According to r²SCAN with HSE06 band edges, a vacancy on the O sublattice (V_O) in Lu2Ge2O7 (lutetium pyrogermanate) (space group P-1) (Wyckoff site 2i, x = 0.04, y = 0.9, z = 0.64) (remark: further charges may be stable) has an emission width at 300 K (hole capture at charge 0) of 0.75 eV.
At the r²SCAN+rVV10 with HSE06 band edges level, a vacancy on the Rb sublattice (V_Rb) in RbYS2 (space group R-3m) shows an emission width at 300 K (electron capture at charge 0) of 0.40 eV.